First-principles data

- pentatitanium trisilicide [P63/mcm], B diffusing interstitially, along the [001] axis of most rapid transport, exposed to B2H6 and H2 at 1 bar each, treated as a dilute solid solution with no compound precipitation: r2SCAN + harmonic transition-state theory (remark: not checked against measurements; beyond the dilute limit, so only a formal value) log₁₀[Φ/(atoms m⁻¹ s⁻¹)] at 100 °C 4.6, log₁₀[Φ/(atoms m⁻¹ s⁻¹)] at 400 °C 14.8, log₁₀[Φ/(atoms m⁻¹ s⁻¹)] at 800 °C 19.7
- titanium trialuminide [I4/mmm], I diffusing interstitially, ground state I_Al with the Al atom pushed out, fast axis, weakly anisotropic, p(HI) = p(H2) = 1 bar, infinite dilution, compound formation suppressed: r2SCAN+rVV10 + harmonic transition-state theory on rescaled r2SCAN geometries and vibrations (remark: not checked against measurements; the lowest interstitial has a host atom off its site, which may take a high barrier to reach; a lower, broken-up form of the interstitial isn't counted; the small cell strains the saddle, raising its energy; one saddle of the network is mostly a move of host atoms, with an assumed prefactor; a lower path may have been missed; reaching this path from the most stable site may cost more) log₁₀[Φ/(atoms m⁻¹ s⁻¹)] at 100 °C -83.0, log₁₀[Φ/(atoms m⁻¹ s⁻¹)] at 400 °C -38.6, log₁₀[Φ/(atoms m⁻¹ s⁻¹)] at 800 °C -18.0
- niobium [Im-3m], F diffusing interstitially, exposed to HF and H2 at 1 bar each, extrapolated from infinite dilution, ignoring compound formation: PBEsol + harmonic transition-state theory on rescaled r2SCAN geometries and vibrations (remark: not checked against measurements) log₁₀[Φ/(atoms m⁻¹ s⁻¹)] at 100 °C -3.4, log₁₀[Φ/(atoms m⁻¹ s⁻¹)] at 400 °C 5.9, log₁₀[Φ/(atoms m⁻¹ s⁻¹)] at 800 °C 10.4
- niobium nitride [P-6m2], O diffusing interstitially, along [001], where transport is fastest, 1 bar O2 atmosphere, treated as an ideal dilute solution without compound formation: PBEsol + harmonic transition-state theory on rescaled r2SCAN geometries and vibrations (remark: not checked against measurements; a lower path may have been missed) log₁₀[Φ/(atoms m⁻¹ s⁻¹)] at 100 °C -26.3, log₁₀[Φ/(atoms m⁻¹ s⁻¹)] at 400 °C -6.7, log₁₀[Φ/(atoms m⁻¹ s⁻¹)] at 800 °C 2.4
- Mo3Al [Pm-3n], B migration by the interstitial mechanism, under 1 bar each of B2H6 and H2, as if the solution stayed dilute and no compound formed: PBEsol + harmonic transition-state theory on rescaled r2SCAN geometries and vibrations (remark: not checked against measurements) log₁₀[Φ/(atoms m⁻¹ s⁻¹)] at 100 °C -11.4, log₁₀[Φ/(atoms m⁻¹ s⁻¹)] at 400 °C 6.1, log₁₀[Φ/(atoms m⁻¹ s⁻¹)] at 800 °C 14.2
- PtAl2 [Fm-3m], Ar migration by the interstitial mechanism, at rest Ar takes a site of Pt and pushes that atom out, under 1 bar of Ar, as if the solution stayed dilute and no compound formed: r2SCAN + harmonic transition-state theory (remark: not checked against measurements; the lowest interstitial has a host atom off its site, which may take a high barrier to reach; in the undisturbed crystal it would dissolve less, bind to vacancies much more strongly and perhaps move faster; the saddle has a very soft mode, so its vibrations are rough; one saddle of the network is mostly a move of host atoms, with an assumed prefactor; reaching this path from the most stable site may cost more) log₁₀[Φ/(atoms m⁻¹ s⁻¹)] at 100 °C -71.7, log₁₀[Φ/(atoms m⁻¹ s⁻¹)] at 400 °C -32.5, log₁₀[Φ/(atoms m⁻¹ s⁻¹)] at 800 °C -14.3
- NbSi2 [P6222], B migration by the interstitial mechanism, in the fastest direction, within the (001) plane, under 1 bar each of B2H6 and H2, as if the solution stayed dilute and no compound formed: r2SCAN + harmonic transition-state theory (remark: not checked against measurements) log₁₀[Φ/(atoms m⁻¹ s⁻¹)] at 100 °C -14.0
- palladium [Fm-3m], I diffusing interstitially, exposed to HI and H2 at 1 bar each, extrapolated from infinite dilution, ignoring compound formation: r2SCAN + harmonic transition-state theory (remark: not checked against measurements; run without spin, though r2SCAN would give the crystal moments; the small cell strains the interstitial, raising its energy; the small cell strains the saddle, raising its energy; one saddle of the network is mostly a move of host atoms, with an assumed prefactor) log₁₀[Φ/(atoms m⁻¹ s⁻¹)] at 100 °C -47.2, log₁₀[Φ/(atoms m⁻¹ s⁻¹)] at 400 °C -18.1, log₁₀[Φ/(atoms m⁻¹ s⁻¹)] at 800 °C -4.6
- Ag [Fm-3m], C migration by the interstitial mechanism, under 1 bar each of CH4 and H2, as if the solution stayed dilute and no compound formed: RPBE + harmonic transition-state theory on rescaled r2SCAN geometries and vibrations (remark: the same calculation in r2SCAN missed its lab check on diffusivities) log₁₀[Φ/(atoms m⁻¹ s⁻¹)] at 100 °C -50.5, log₁₀[Φ/(atoms m⁻¹ s⁻¹)] at 400 °C -15.0, log₁₀[Φ/(atoms m⁻¹ s⁻¹)] at 800 °C 1.6
- iridium oxide [P42/mnm], I diffusing interstitially, along [001], where transport is fastest, 1 bar I2 atmosphere, treated as an ideal dilute solution without compound formation: r2SCAN+rVV10 + harmonic transition-state theory on rescaled r2SCAN geometries and vibrations (remark: not checked against measurements; the small cell strains the interstitial, raising its energy; in at least one functional the barrier is too small to resolve; reaching this path from the most stable site may cost more) log₁₀[Φ/(atoms m⁻¹ s⁻¹)] at 100 °C -98.8, log₁₀[Φ/(atoms m⁻¹ s⁻¹)] at 400 °C -47.3, log₁₀[Φ/(atoms m⁻¹ s⁻¹)] at 800 °C -23.4
- rhenium [P63/mmc], F diffusing interstitially, along the [001] axis of most rapid transport, exposed to HF and H2 at 1 bar each, treated as a dilute solid solution with no compound precipitation: RPBE + harmonic transition-state theory on rescaled r2SCAN geometries and vibrations (remark: not checked against measurements; reaching this path from the most stable site may cost more) log₁₀[Φ/(atoms m⁻¹ s⁻¹)] at 100 °C -63.0, log₁₀[Φ/(atoms m⁻¹ s⁻¹)] at 400 °C -27.2, log₁₀[Φ/(atoms m⁻¹ s⁻¹)] at 800 °C -10.6
- dititanium nitride [P42/mnm], P diffusing interstitially, in its stable configuration P displaces N and occupies its site, along [001], where diffusion is fastest, P2 pressure of 1 bar, dilute limit assumed, compound formation neglected: r2SCAN+rVV10 + harmonic transition-state theory on rescaled r2SCAN geometries and vibrations (remark: not checked against measurements; the lowest interstitial has a host atom off its site, which may take a high barrier to reach; in the undisturbed crystal it would dissolve less, bind to vacancies more strongly and perhaps move faster; one saddle of the network is mostly a move of host atoms, with an assumed prefactor; a lower path may have been missed; reaching this path from the most stable site may cost more; beyond the dilute limit, so only a formal value) log₁₀[Φ/(atoms m⁻¹ s⁻¹)] at 100 °C 14.0, log₁₀[Φ/(atoms m⁻¹ s⁻¹)] at 400 °C 15.1
- rhodium silicide [Pnma], He diffusing interstitially, along [010] (fastest), He displacing Si from its site, under 1 bar of helium, dilute solution, no compound assumed: r2SCAN+rVV10 + harmonic transition-state theory on rescaled r2SCAN geometries and vibrations (remark: not checked against measurements) log₁₀[Φ/(atoms m⁻¹ s⁻¹)] at 100 °C -48.8, log₁₀[Φ/(atoms m⁻¹ s⁻¹)] at 400 °C -19.9, log₁₀[Φ/(atoms m⁻¹ s⁻¹)] at 800 °C -6.4
- MoC [P-6m2], F migration by the interstitial mechanism, on the way F takes a site of C and pushes that atom out, in the fastest direction, along [001], under 1 bar each of HF and H2, as if the solution stayed dilute and no compound formed: PBEsol + harmonic transition-state theory on rescaled r2SCAN geometries and vibrations (remark: not checked against measurements) log₁₀[Φ/(atoms m⁻¹ s⁻¹)] at 100 °C -85.7, log₁₀[Φ/(atoms m⁻¹ s⁻¹)] at 400 °C -39.5, log₁₀[Φ/(atoms m⁻¹ s⁻¹)] at 800 °C -18.0
- Ni2Al3 [P-3m1], N migration by the interstitial mechanism, in the fastest direction, within the (001) plane, under 1 bar each of NH3 and H2, as if the solution stayed dilute and no compound formed: r2SCAN + harmonic transition-state theory (remark: not checked against measurements; the lowest interstitial has a host atom off its site, which may take a high barrier to reach; in the undisturbed crystal it would dissolve less, bind to vacancies more strongly and perhaps move faster; the barrier within one plane is at rougher settings; one hop wasn't confirmed by a DFT saddle, so a barrier may be higher; reaching this path from the most stable site may cost more) log₁₀[Φ/(atoms m⁻¹ s⁻¹)] at 100 °C -4.4, log₁₀[Φ/(atoms m⁻¹ s⁻¹)] at 400 °C 7.9, log₁₀[Φ/(atoms m⁻¹ s⁻¹)] at 800 °C 13.7
- titanium monosilicide [Pnma], I diffusing interstitially, parallel to [100], the direction of highest diffusivity, in 1 bar HI + 1 bar H2, treated as a dilute solid solution with no compound phases, at equilibrium I replaces one Si and pushes it off its site: r2SCAN + harmonic transition-state theory (remark: not checked against measurements; the lowest interstitial has a host atom off its site, which may take a high barrier to reach; in the undisturbed crystal it would dissolve less, bind to vacancies much more strongly and perhaps move faster; the small cell strains the interstitial, raising its energy; the small cell strains the saddle, raising its energy; one saddle of the network is mostly a move of host atoms, with an assumed prefactor) log₁₀[Φ/(atoms m⁻¹ s⁻¹)] at 100 °C -124.7, log₁₀[Φ/(atoms m⁻¹ s⁻¹)] at 400 °C -61.6, log₁₀[Φ/(atoms m⁻¹ s⁻¹)] at 800 °C -32.3
- titanium carbide [Fm-3m], P diffusing interstitially, ground state P on a C site with the C atom pushed out, 1 bar each of PH3 and H2, dilute limit, no compound formation: r2SCAN+rVV10 + harmonic transition-state theory on rescaled r2SCAN geometries and vibrations (remark: not checked against measurements; the lowest interstitial has a host atom off its site, which may take a high barrier to reach; in the undisturbed crystal it would dissolve less, bind to vacancies more strongly and perhaps move faster; a lower path may have been missed; reaching this path from the most stable site may cost more) log₁₀[Φ/(atoms m⁻¹ s⁻¹)] at 100 °C -77.8, log₁₀[Φ/(atoms m⁻¹ s⁻¹)] at 400 °C -32.8, log₁₀[Φ/(atoms m⁻¹ s⁻¹)] at 800 °C -11.8
- tantalum nitride [P-62m], P diffusing interstitially, parallel to [001], the direction of highest diffusivity, in 1 bar PH3 + 1 bar H2, treated as a dilute solid solution with no compound phases, at equilibrium P replaces one N and pushes it off its site: r2SCAN + harmonic transition-state theory (remark: not checked against measurements; the small cell strains the interstitial, raising its energy; the small cell strains the saddle, raising its energy; one saddle of the network is mostly a move of host atoms, with an assumed prefactor; a lower path may have been missed) log₁₀[Φ/(atoms m⁻¹ s⁻¹)] at 100 °C -106.4, log₁₀[Φ/(atoms m⁻¹ s⁻¹)] at 400 °C -49.1, log₁₀[Φ/(atoms m⁻¹ s⁻¹)] at 800 °C -22.4
- divanadium nitride [P-31m], F diffusing interstitially, direction of highest diffusivity, in the (001) plane, exposed to F2 at 1 bar, treated as a dilute solid solution with no compound precipitation: RPBE + harmonic transition-state theory on rescaled r2SCAN geometries and vibrations (remark: not checked against measurements; reaching this path from the most stable site may cost more) log₁₀[Φ/(atoms m⁻¹ s⁻¹)] at 100 °C 8.6, log₁₀[Φ/(atoms m⁻¹ s⁻¹)] at 400 °C 12.5, log₁₀[Φ/(atoms m⁻¹ s⁻¹)] at 800 °C 14.4
- cobalt monosilicide [P213], S diffusing interstitially, exposed to H2S and H2 at 1 bar each, extrapolated from infinite dilution, ignoring compound formation: r2SCAN+rVV10 + harmonic transition-state theory on rescaled r2SCAN geometries and vibrations (remark: not checked against measurements; the small cell strains the interstitial, raising its energy; the small cell strains the saddle, raising its energy) log₁₀[Φ/(atoms m⁻¹ s⁻¹)] at 100 °C -83.0, log₁₀[Φ/(atoms m⁻¹ s⁻¹)] at 400 °C -37.7, log₁₀[Φ/(atoms m⁻¹ s⁻¹)] at 800 °C -16.7
- hafnium diboride [P6/mmm], N diffusing interstitially, direction of highest diffusivity, in the (001) plane, exposed to N2 at 1 bar, treated as a dilute solid solution with no compound precipitation: r2SCAN+rVV10 + harmonic transition-state theory on rescaled r2SCAN geometries and vibrations (remark: not checked against measurements; a lower path may have been missed) log₁₀[Φ/(atoms m⁻¹ s⁻¹)] at 100 °C -47.8, log₁₀[Φ/(atoms m⁻¹ s⁻¹)] at 400 °C -18.6, log₁₀[Φ/(atoms m⁻¹ s⁻¹)] at 800 °C -5.1
- aluminum [Fm-3m], S diffusing interstitially, S2 atmosphere at 1 bar, treated as a dilute solid solution with no compound precipitation: RPBE + harmonic transition-state theory on rescaled r2SCAN geometries and vibrations (remark: not checked against measurements; the barrier differs much at the rougher settings that chose the path) log₁₀[Φ/(atoms m⁻¹ s⁻¹)] at 100 °C -7.1, log₁₀[Φ/(atoms m⁻¹ s⁻¹)] at 400 °C 4.0, log₁₀[Φ/(atoms m⁻¹ s⁻¹)] at 800 °C 9.2
- Ta4N5 [I4/m], C migration by the interstitial mechanism, on the way C takes a site of N and pushes that atom out, in the fastest direction, along [001], under 1 bar each of CH4 and H2, as if the solution stayed dilute and no compound formed: PBEsol + harmonic transition-state theory on rescaled r2SCAN geometries and vibrations (remark: not checked against measurements) log₁₀[Φ/(atoms m⁻¹ s⁻¹)] at 100 °C -69.8, log₁₀[Φ/(atoms m⁻¹ s⁻¹)] at 400 °C -26.3, log₁₀[Φ/(atoms m⁻¹ s⁻¹)] at 800 °C -6.0
- tantalum disilicide [P6222], S diffusing interstitially, in its stable configuration S displaces Si and occupies its site, along [001], where diffusion is fastest, S2 pressure of 1 bar, dilute limit assumed, compound formation neglected: RPBE + harmonic transition-state theory on rescaled r2SCAN geometries and vibrations (remark: not checked against measurements; one saddle of the network is mostly a move of host atoms, with an assumed prefactor; reaching this path from the most stable site may cost more) log₁₀[Φ/(atoms m⁻¹ s⁻¹)] at 100 °C -54.6, log₁₀[Φ/(atoms m⁻¹ s⁻¹)] at 400 °C -22.8, log₁₀[Φ/(atoms m⁻¹ s⁻¹)] at 800 °C -7.9